compound, space group, system, functional, work function [eV]
Nb2Si, "I4/mcm, no. 140", (211) surface plane, r2SCAN, 4.27
Co2TiSc, "Fm-3m, no. 225", (110) surface plane, r2SCAN, 4.10